Sc₈C₄S₂TeSe (space group Imm2) by BEEF-vdW (remark: doubtful: it includes the strain energy of another functional's geometry) → formation energy referenced to the P6̄m2 phases of Sc₄C₂SSe and Sc₄C₂STe 12.24 meV/atom